| compound | symmetry | theory | result |
|---|---|---|---|
| Tl$_{2}$AgCrS$_{4}$ | C2/c | r2SCAN+rVV10 | d$_{NN}$(Cr–S) 2.14 Å; d$_{NN}$(Ag–S) 2.53 Å; d$_{NN}$(Tl–S) 3.03 Å |
| Sr5RhAu2 | C2/c | r²SCAN | d$_{NN}$(Sr–Rh) 2.92 Å; d$_{NN}$(Sr–Au) 3.18 Å |